Computed values

Q: What does DFT (r2SCAN) give for Hf₃Ni₃Bi₄ (I4̄3d, no. 220)?
A: The average volume of hafnium atoms by Bader partitioning is 15.8 Å3, the average volume of nickel atoms by Bader partitioning is 15.7 Å3 and the average volume of bismuth atoms by Bader partitioning is 26.1 Å3.